With HSE06, we obtain for orthorhombic ZrSeTe in I212121 (+0.5% uniaxial strain along [010]) a calculated smallest direct gap of 2.134 eV, a median energy of the optical transitions of 4.676 eV, an energy relative to the unstrained cell of 0.022 meV/atom and a uniaxial stress, positive in tension of 0.060 GPa.